First-principles data

adsorbate-free Ir(111), surface Ir atom (bonded to 12 Ir; 2.2 Å below the surface's top heavy atom; one of 16 alike)
functional: r2SCAN ΔSCF on r2SCAN+rVV10 geometries
Ir 4f7/2 core-level binding energy relative to EF (calibrated against one experimental peak): 60.96 eV
XPS chemical shift of Ir 4f7/2 from the substrate component: 0.15 eV
initial-state part of BE(Ir 4f7/2) − BE(substrate Ir 4f7/2): 0.16 eV
Ir 4f7/2 final-state shift vs. the substrate line: -0.01 eV